| Compound | Symmetry | System | Functional | Remark | V/N [Å3/atom] |
|---|---|---|---|---|---|
| VTiCN | P4/mmm | - | PET-OMat-S (machine-learned potential) | - | 9 |
| ZrTiSi4 | Pmmn | +2% biaxial strain in the (010) plane | SevenNet-0 (machine-learned potential) | - | 16 |
| ScBSb2 | P3m1 | - | MACE-MPA-0 (machine-learned potential) | doubtful: it relaxed to a cell whose proportions differ from the given one's by over 8% | 24 |
| In4As3P | P-43m | - | DFT-LDA | - | 27 |